DFT results

When a neutral B atom on Al's site in clean (11-20)-oriented AlN surface (lateral cell area of 1.07 nm²) is calculated with ωB97M-V//r2SCAN+rVV10 (remark: r2SCAN+rVV10 missed its lab check), the surface segregation energy from the fifth atomic layer (negative if favorable) is -2.37 eV, the E_seg (atomic layer 5 → 2, negative = favorable) is -0.29 eV, the seg. energy (5th → 3rd atomic plane, negative if the 3rd is preferred) is -0.01 eV and the energy change on moving the substituent from the fifth atomic layer to the fourth (negative if favourable) is -0.08 eV.